transition-state theory on rev-vdW-DF2//r2SCAN+rVV10 run on amorphous SiO2 with 4.1 OH/nm², MoO2Cl2 adsorbed on a full inhibitor layer of hexamethyldisilazane (bound by SiMe3(NHSiMe3) + H* → SiC3H9* + SiC3H11N; 2.8 per nm²), less one molecule per cell,, 1.45 nm² slab cell, gas phase at 10 Pa (remark: not checked against measurements; one patch of a glass that a learned potential made; the slab has a lower form; with estimated vibrations) finished: log10 θ_mol,eq (fractional, non-reactive) at 400 °C = -10.0